α-elemental bismuth, (0001) surface plane, slab thickness = 7.8 Å by r²SCAN => mean distance to the nearest neighbour 3.075 Å, distance between the film's outermost nuclei 5.848 Å, shortest distance between two atoms 3.075 Å
Zn6K2O7 (P4_2/mnm), (110) surface plane, slab thickness = 7.7 Å by r²SCAN => mean distance to the nearest neighbour 1.993 Å, distance between the film's outermost nuclei 6.356 Å, shortest distance between two atoms 1.831 Å
TiTaO4 (Cmmm), (010) surface plane, slab thickness = 13.6 Å by GGA-PBE => mean distance to the nearest neighbour 1.978 Å, distance between the film's outermost nuclei 12.98 Å, shortest distance between two atoms 1.867 Å
bcc indium metal, (110) surface plane, slab thickness = 10.5 Å by GGA-PBEsol => mean distance to the nearest neighbour 3.155 Å, distance between the film's outermost nuclei 7.675 Å, shortest distance between two atoms 3.128 Å
Al2Ru6Nb3Ti (P-3m1), (10-10) surface plane, slab thickness = 11.3 Å by GGA-PBEsol => mean distance to the nearest neighbour 2.557 Å, distance between the film's outermost nuclei 9.936 Å, shortest distance between two atoms 2.469 Å
palladium monoselenide (P6_3/mmc), (11-20) surface plane, slab thickness = 7.6 Å by GGA-PBEsol => mean distance to the nearest neighbour 2.524 Å, distance between the film's outermost nuclei 5.785 Å, shortest distance between two atoms 2.487 Å
TiS, (11-20) film, about 11 Å thick, with Se for the outermost S by GGA-PBEsol => mean distance to the nearest neighbour 2.441 Å, height between the outermost atoms 10.31 Å, distance from a replaced site to the nearest atom of the rest of the film 2.530 Å
Ge2SbScSe5 (P3m1), sheet, 2L by rev-vdW-DF2 => mean distance to the nearest neighbour 2.760 Å, height between the outermost atoms 29.22 Å, mean spacing of the layers 16.09 Å
PtSnSe3S, sheet by GGA-PBE => mean distance to the nearest neighbour 2.522 Å, height between the outermost atoms 3.073 Å, lattice constant a 7.518 Å, lattice constant b 12.99 Å, mean distance from S to its 3 nearest neighbours 2.486 Å, mean distance from Se to its 3 nearest neighbours 2.638 Å
alpha-PbO2-type stannic oxide (Pbcn), (001) surface plane, slab thickness = 7.9 Å by r²SCAN => mean distance to the nearest neighbour 2.013 Å, distance between the film's outermost nuclei 7.044 Å, shortest distance between two atoms 1.967 Å
CsSeO4 (I4_1/amd), (001) surface plane, slab thickness = 3.6 Å by GGA-PBEsol => mean distance to the nearest neighbour 1.944 Å, distance between the film's outermost nuclei 1.890 Å, shortest distance between two atoms 1.661 Å
Ga3As2Sb (I-4m2), (100) surface plane, slab thickness = 4.2 Å by GGA-PBE => mean distance to the nearest neighbour 2.480 Å, distance between the film's outermost nuclei 3.422 Å, shortest distance between two atoms 2.435 Å
AuPt3 (C2/c), (001) surface plane, slab thickness = 9.1 Å by GGA-PBEsol => mean distance to the nearest neighbour 2.746 Å, distance between the film's outermost nuclei 7.171 Å, shortest distance between two atoms 2.694 Å
InAlNSb (R3m), (11-20) surface, 7.7 Å film by LDA => mean distance to the nearest neighbour 2.092 Å, distance between the film's outermost nuclei 7.211 Å, shortest distance between two atoms 1.794 Å
beta-Ga2O3 (C2/m), (100) surface, 18.2 Å film by GGA-PBE => mean distance to the nearest neighbour 1.886 Å, distance between the film's outermost nuclei 16.24 Å, shortest distance between two atoms 1.848 Å
hcp Tc (P63/mmc), (10-10) surface, 14.1 Å film by GGA-PBEsol => mean distance to the nearest neighbour 2.655 Å, distance between the film's outermost nuclei 12.36 Å, shortest distance between two atoms 2.613 Å
ZrPtSi (F-43m), (110) surface, 10.7 Å film by GGA-PBEsol => mean distance to the nearest neighbour 2.546 Å, distance between the film's outermost nuclei 8.720 Å, shortest distance between two atoms 2.438 Å
rhombohedral antimony(III) selenide, sheet, 1L nanosheet by r²SCAN+D3(BJ) => mean distance to the nearest neighbour 2.826 Å, height between the outermost atoms 6.862 Å, lattice constant a 4.012 Å
zirconium mononitride (P6_3/mmc), (10-10) surface plane, slab thickness = 5.5 Å by GGA-PBEsol => mean distance to the nearest neighbour 2.190 Å, distance between the film's outermost nuclei 3.940 Å, shortest distance between two atoms 2.168 Å
TaVC2 (P4/mmm), (110) surface, 10.8 Å film by GGA-PBEsol => mean distance to the nearest neighbour 2.089 Å, distance between the film's outermost nuclei 8.755 Å, shortest distance between two atoms 1.966 Å
β-germanium(IV) nitride (P6_3/m), (0001) surface plane, slab thickness = 7.8 Å by GGA-PBE => mean distance to the nearest neighbour 1.825 Å, distance between the film's outermost nuclei 6.943 Å, shortest distance between two atoms 1.757 Å
cobalt disilicide, (111) film, t ≈ 9 Å, outermost Si atoms replaced with Cu by GGA-PBEsol => mean distance to the nearest neighbour 2.254 Å, height between the outermost atoms 7.492 Å, distance from a replaced site to the nearest atom of the rest of the film 2.320 Å
Pb3Ge2Si (P3m1), (11-20) surface plane, slab thickness = 4.5 Å by GGA-PBE => mean distance to the nearest neighbour 2.730 Å, distance between the film's outermost nuclei 3.015 Å, shortest distance between two atoms 2.681 Å
WMo (Cmmm), (100) surface, 7.9 Å film by GGA-PBE => mean distance to the nearest neighbour 2.666 Å, distance between the film's outermost nuclei 6.070 Å, shortest distance between two atoms 2.636 Å